* SnO2 (P42/mnm) with H on 2.08% of the O sites (1.1×10²¹ cm⁻³), periodic array of neutral dopants, at the undoped r2SCAN lattice, no spin-orbit coupling: LAK on r²SCAN geometries (remark: the same calculation in HSE06 missed its lab check) c-axis optical effective mass of the undoped host at the same electron density in the rigid-band approximation 0.358 m_e, optical effective mass for E ⊥ c (pure host, rigid bands, equal electron count) 0.439 m_e
* chlorine-doped SnO2 (P42/mnm) with [Cl_O] = 8.6×10²⁰ cm⁻³ (1.56% of that sublattice), periodic dopants (q = 0, site sym. mm2), undoped r2SCAN cell, w/o SOC: LAK on r²SCAN geometries (remark: the same calculation in HSE06 missed its lab check; another form is close in energy, and other methods may prefer it) c-axis optical effective mass of the undoped host at the same electron density in the rigid-band approximation 0.335 m_e, optical effective mass for E ⊥ c (pure host, rigid bands, equal electron count) 0.409 m_e